Calculated properties

| compound | symmetry | system | method | result |
|---|---|---|---|---|
| ordered In0.6Ga0.4P0.6Sb0.4 | R3m, #160 | uniaxial ε_[1-100] = +3%, ε⊥ = 0 | MS-PBEl | theoretical band-gap energy 0.0 eV |
| RbCN | Pmmn, #59 | - | rSCAN | theoretical direct gap Eg,dir 5.983 eV |
| Zr4N3O | Cmmm, #65 | - | MACE-MPA-0 (machine-learned potential) | Hill-averaged shear modulus GH 101.5 GPa; Hill Young's modulus EH 266.0 GPa; VRH Poisson's ratio 0.311; polycrystalline P-wave velocity 7.234 km s⁻¹; vt (polycrystal) 3.788 km s⁻¹; Debye temperature from elastic wave velocities 544.8 K |
| MgLa3O | Pm-3m, #221 | - | vdW-DF2 | ΔEf -1.4 eV/atom |
| Ga3Al2P2Bi3 | R3m, #160 | - | PBEsol | ΔEf -0.1 eV/atom |
| SrCuZn2Sn | Imm2, #44 | - | r2SCAN | electrical resistivity at 300 K 21 μΩ·cm |
| NaLi2V3O6 | Cm, #8 | at the lattice parameters of NaLi2Nb3O6 | PBEsol | lowest optical phonon frequency at Γ (imaginary shown as negative) 123.1 1/cm |
| Sr2H3Br | P-3m1 | - | WC | theoretical band-gap energy 1.9 eV |